Computed values

Formula & Case & Theory & Remark & Result \\
\hline
CCC* → C2* + C* on Si-terminated TiSi2(111) in the C54 structure & - & r2SCAN+rVV10//rev-vdW-DF2 & the same calculation in rev-vdW-DF2 missed its lab check; the surface itself rearranges & ETS − EIS, with the adsorbed reactant as initial state 1.28 eV \\
surface decomposition of TiI2* to TiI* + I* on the Al termination of Al3Ti(110) & - & RPBE//rev-vdW-DF2 & the program warned about an electronic state & ETS − EIS, with the adsorbed reactant as initial state 0.60 eV \\
RuH2(PF3)3* → RuH2(PF3)2* + PF3* on Ru(0001) & - & rev-vdW-DF2 & this method missed its lab check; an earlier saddle may be higher & ETS − EIS, with the adsorbed reactant as initial state 0.16 eV \\
reaction CoCp2* → Co(cyclo[CCHCHCHCH])(Cp)* + H* on Co/Si-terminated CoSi(100) & - & rev-vdW-DF2 & this method missed its lab check & ETS − EIS, with the adsorbed reactant as initial state 0.20 eV; apparent activation energy relative to the gas-phase reactant -1.22 eV \\
the reaction BH2OC(CH3)(CHC(CH3)(O))* → BHOC(CH3)(CHC(CH3)(O))* + H* on Mo(111) & - & rev-vdW-DF2 & this method missed its lab check & ETS − EIS, with the adsorbed reactant as initial state 0.03 eV; apparent activation energy relative to the gas-phase reactant -2.98 eV \\
reaction EtCpH* → (EtCp)* + H* on Al-terminated RuAl(100) & EtCpH: 1-ethylcyclopentadiene & RPBE//rev-vdW-DF2 & - & ETS − EIS, with the adsorbed reactant as initial state 0.53 eV; apparent activation energy relative to the gas-phase reactant 0.23 eV \\
CCHCH2CHCCCH2CO* → CH2CCCHCH2CHC* + CO* on Ir(111) & - & optB88-vdW//rev-vdW-DF2 & the same calculation in rev-vdW-DF2 missed its lab check & ETS − EIS, with the adsorbed reactant as initial state 0.78 eV \\
reaction Ni(tmeda)Cl* → NiCl* + tmeda* on Ni/Si-terminated NiSi(111) & tmeda: tetramethylethylenediamine & RPBE//rev-vdW-DF2 & - & ETS − EIS, with the adsorbed reactant as initial state 0.26 eV \\
the reaction NH2* → NH* + H* on Rh(211) & - & rev-vdW-DF2 & this method missed its lab check & ETS − EIS, with the adsorbed reactant as initial state 1.26 eV \\
CH3N(C)CH2CN(CH)CH3* → CH3N(C)CH2CNCH3* + CH* on Ni(111) & - & RPBE//rev-vdW-DF2 & - & ETS − EIS, with the adsorbed reactant as initial state 0.48 eV \\
reaction Al(CH3CH(CH2)CH3)2(dmap)* → Al(CH3CH(CH2)CH3)(dmap)* + CH3CH(CH2)CH3* on Al/Ni-terminated NiAl(110) & dmap: 1-dimethylamino-2-propoxide & rev-vdW-DF2 & this method missed its lab check & ETS − EIS, with the adsorbed reactant as initial state 0.45 eV; apparent activation energy relative to the gas-phase reactant -1.38 eV \\
δ-Ni2Si(100) (axes b < a < c), Ni-terminated: cyclo[C(CHCH2)CHCHCHCH]* → cyclo[C(CCH2)CHCHCHCH]* + H* & - & RPBE//rev-vdW-DF2 & - & ETS − EIS, with the adsorbed reactant as initial state 1.29 eV \\